Simulation summary

SnZrHfC [P3̄m1] by r2SCAN meta-GGA -> average Bader volume of Hf 13.9 Å³, average Bader volume of Zr 14.1 Å³, average Bader volume of Sn 28.1 Å³, average Bader volume of C 14.6 Å³
MoRh2Pd [Pmmn] by r2SCAN meta-GGA -> Mo 4d PDOS at E_F (states/eV/Mo atom) 0.77, Rh 4d PDOS at E_F (states/eV/Rh atom) 0.69, Pd 4d PDOS at E_F (states/eV/Pd atom) 0.46